Computed values

intermetallic Ti₂Rh₃Au (space group P2/m, No. 10) by PET-OMat-S (machine-learned potential) => V/N 15 A^3/atom